Computed values

Compound & Symmetry & System & Method & Calculated minimum direct band gap [eV] \\
\hline
CuCdAlS3 & Cm & -2% biaxial strain in the (001) plane & DSH & 2.682 \\